Calculated properties

Q: What does DFT (r2SCAN) give for platinum-site aluminum in platinum ditelluride (P-3m1, trigonal) (on 1 of 9 sublattice sites)?
A: The energy of substitution is 0.12 eV.

Task: estimate the DFT (r2SCAN) result for selenium-site bromine (site 3 of 4) in ordered Hf0.75Ti0.25Se2 (P-3m1, trigonal) (on 1 of 24 sublattice sites) (remark: doubtful: it includes the strain energy of another functional's geometry).
Answer: energy of substitution -0.61 eV

Q: What does r²SCAN+rVV10 give for platinum-site zinc (site 2 of 2) in Pt3Si (Pnma, orthorhombic) (on 1 of 24 sublattice sites) (remark: doubtful: it includes the strain energy of another functional's geometry)?
A: The energy of substitution is 0.36 eV.

Q: What does r²SCAN+D3(BJ) give for Se substituting for Mo in 3R-MoS2 (R3m) (1 in 12)?
A: The energy of substitution is 6.31 eV.